Simulation summary

At the r2SCAN+rVV10 level, a neutral Ag vacancy in Na2AgMoCl6 [P-31c] shows a vacancy-induced Δμ_tot of 0.37 Bohr magnetons.
According to DFT-r2SCAN, a (01-12)-oriented surface of Al4 Ga2 O9 [P-3c1] has a surface energy per unit area of 1.79 J/m^2.